Simulation summary

reaction AlH(N(CH3)2)2* → Al(N(CH3)2)2* + H* on Al/Ni-terminated NiAl(110) by harmonic transition-state theory on rev-vdW-DF2 (remark: this method missed its lab check on barriers) -> base-10 logarithm of the forward reaction rate constant in s⁻¹ at 200 °C 12.7, base-10 logarithm of the forward reaction rate constant in s⁻¹ at 300 °C 13.1, base-10 logarithm of the forward reaction rate constant in s⁻¹ at 400 °C 13.1, log₁₀(k_−1/s⁻¹), reverse step, per site with θ = 1 for each reacting adsorbate, T = 300 °C 12.4, log10 of the reaction probability per gas-surface collision at 300 °C 0.0
NH3/RuSi(110), CsCl-type, Ru/Si-terminated surface, cell cross-section 0.97 nm^2 by harmonic free energies on r²SCAN+rVV10//rev-vdW-DF2 (remark: not checked against measurements; rough, and ignores reactions) -> θeq(200 °C, 10 Pa NH3) 0.0 per nm², θeq(300 °C, 10 Pa NH3) 0.0 per nm², θeq(400 °C, 10 Pa NH3) 0.0 per nm²
Si(100)(2×1) with H–Si–Si–H dimers after taking up 2.5 × 10¹⁴ HF/cm², recoil ejection of SiF3 from the surface, T = 0 K, supercell area 1.18 nm², one trajectory following a 4.07 eV outward normal recoil of the whole SiF3 species, with its Si atom 0.93 Å deeper than the topmost atom and 1 Si–Si bond to the surface by r²SCAN molecular dynamics -> Δz of SiF3 at 17.8 fs 0.53 Å, Δz of SiF3 at 37.3 fs 1.03 Å, Δz of SiF3 at 59.8 fs 1.51 Å, Δz of SiF3 at 91.3 fs 2.01 Å, Δz of SiF3 at 140.8 fs 2.51 Å
wurtzite-type GaN with dysprosium substituted on 8.33% of the cation sites, stress-free, Ga44Dy4N48 SQS supercell, one configuration by PBEsol (remark: not checked against measurements) -> static dielectric constant perpendicular to c at fixed strain 10.66, static dielectric constant along c at fixed strain 12.16